Within r2SCAN + Kubo-Greenwood on PBEsol geometries, C atoms randomly occupying interstitial sites in Al3Ti (titanium trialuminide) (space group #139) (D0₂₂-type, defect-to-lattice-site ratio 6.2:100, no phonons, direction-averaged) (remark: not checked against measurements; the extrapolation to zero broadening is over 20% unsure) is found to have a residual resistivity of 55.7 μΩ cm and a residual resistivity per defect concentration of 8.9 μΩ cm per % of sites. P in an interstitial position (P_i) in ordered Mg0.25Zn0.75Se (space group #215) (chemically ordered alloy) was studied in r2SCAN with HSE06 band edges (remark: a lower state may be missing; a further charge may be stable), where its lowest stable charge equals -1 e. Within r2SCAN+rVV10, the reaction OH(surface) + 1/2 F2(g) → F(surface) + 1/2 O2(g) + 1/2 H2(g) on reconstructed hydroxylated tetragonal SrTiO3(001), SrO-terminated, with OH bridging two Sr and lattice OH, after replacing 1.7 OH per nm² by F (surface area of 1.21 nm² per cell) (remark: not checked against measurements) is found to have a mean reaction energy (from zero up to this coverage) of -1.13 eV. Ge on La's site next to N on O's site in hexagonal La2O3 (space group P-3m1) (in its lowest form at each charge) was studied in HSE06 hybrid DFT (remark: the supercell may bias an open shell's anisotropy; not checked against measurements), where its slope of the formation energy with tensile biaxial strain in the (001) plane (charge +3, Fermi level at the valence band top) equals 83 meV/%, its slope of the formation energy with tensile strain under uniaxial stress along [100] (charge +3, Fermi level at the valence band top, minimum over orientations) equals -72 meV/% and its slope of the formation energy with tensile strain under uniaxial stress along [100] (charge +3, Fermi level at the valence band top, maximum over orientations) equals 76 meV/%. V_Si near the interface of Si0.75Ge0.25 grown pseudomorphically on Si(001) (3.4 Å from interface 1 on the Si side) was studied in HSE06 hybrid DFT (remark: one site in one model; one charge is only metastable; a nearby site is lower; a lower state of another sort isn't counted; this method missed its lab check), where its transition level above valence band of Si0.75Ge0.25 (+1/0) equals -0.10 eV. Within PBEsol ΔSCF on HSE06 geometries, a Si atom (bonded to 4 O at 1.58 to 1.69 Å; 3.2 Å from the defect's centre; 1.0 Å into the amorphous SiO2 from the interface) at an O vacancy with added Cl (charge +3; 0.5 Å into the amorphous SiO2 from the interface) in a stack of orthorhombic Hf0.5Zr0.5O2(100) film on an amorphous SiO2 substrate (remark: atoms' shifts narrowly missed their lab check; one small model of the interface; the alloy is an ordered stand-in; the frozen core made Si's shifts 12% too large in test molecules) is found to have a core-level Si 2p binding-energy shift (relative to the mean line inside the amorphous SiO2 without the defect) of 0.92 eV, an initial-state part of the Si 2p shift (relative to the mean line inside the amorphous SiO2 without the defect) of 1.44 eV and a final-state (screening) part of the Si 2p shift (relative to the mean line inside the amorphous SiO2 without the defect) of -0.52 eV. Within r2SCAN+rVV10, the reaction Zr(N2H4)* + N2H4(g) → Zr(N2H4)2* at a top Zr atom (originally bonded to 6 F; already out on the surface, 6.4 Å from its lattice site) on fluorinated monoclinic ZrO2(-111), with 18.0 F per nm² (in a rebuilt form of the surface, 1.33 nm² cell) (remark: not checked against measurements; a state may be metastable; includes a rearrangement of the surface; the surface has many rebuilt forms, and lower ones may exist; the surface is metastable, as it has a lower form) is found to have a reaction energy of the ligand's uptake of -2.00 eV. A Mn atom (in C3MnO3; bonded to 3 C, and to 2 O of the surface) of the adsorbed product of the step O-H* + Mn(MeCp)(CO)3 → O-Mn(CO)3* + MeCpH on hydroxylated α-cristobalite SiO2(101) (single silanols, 4.9 OH/nm²) (adsorbate coverage of 0.61 per nm²) was studied in r2SCAN ΔSCF on r2SCAN+rVV10 geometries (remark: not checked against measurements; the product may have lower forms; less sure for a transition metal in a compound), where its core-level Mn 2p3/2 binding-energy shift (relative to Mn bonded to 8 C in gaseous Mn(MeCp)(CO)3) equals 0.77 eV, its initial-state part of the Mn 2p3/2 shift (relative to Mn bonded to 8 C in gaseous Mn(MeCp)(CO)3) equals 1.02 eV and its final-state (screening) part of the Mn 2p3/2 shift (relative to Mn bonded to 8 C in gaseous Mn(MeCp)(CO)3) equals -0.25 eV.